formula & space group & system & theory & remark & result \\
\hline
W-W contact between bcc (110) faces with interfacial S at 3.5 at/nm² & - & layers listed bottom to top, close-packed directions aligned & RPBE & the same calculation in r2SCAN missed its lab check; an idealized interface & W$_{sep}$ at the weakest cut 3.88 J/m2 \\
CoSi & P2$_{1}$3 & self-supporting film (orientation (100), thickness 1.31 nm), 24 atomic planes, top and bottom Co/Si-terminated and truncated 0.87 Å above the next Co/Si plane & RPBE on rescaled r2SCAN geometries & not checked against measurements & formation energy per atom relative to the parent bulk crystal at 0 K 0.181 eV per atom; excess energy normalized by the nominal surface area at 0 K 1.76 J/m2 \\
freestanding (001)-oriented tetragonal ZrO$_{2}$ (P42/nmc) thin film with a thickness of 6 cation layers & - & H$_{2}$O adsorbed on both surfaces at 1 per 26 Å² each, indexed to lattice parameters 3.6, 3.6 and 5.2 Å & LDA on r2SCAN+rVV10 geometries & not checked against measurements & energy of the parent bulk crystal relative to the bulk monoclinic (P21/c) phase 54.7 meV per cation \\
amorphous HfO2 with 6.7 OH per nm² & - & reaction O-H* + HfCp2Me2 → O-Hf(C5H5)Me2* + CpH (HfCp2Me2 = bis(cyclopentadienyl)dimethylhafnium) at a full inhibitor layer of (dimethylamino)trimethylsilane (bound by SiMe3(NMe2) + H* → SiC3H9* + C2H7N; 2.5 per nm²), less one molecule per cell,, 1.19 nm² cell, gas at 10 Pa & transition-state theory on ωB97M-V//r2SCAN+rVV10 & not checked against measurements; from a constrained structure, not a true saddle; one patch of a glass that a learned potential made; with estimated vibrations & log10(k/s⁻¹) from the adsorbed state at 250 °C -12.9 \\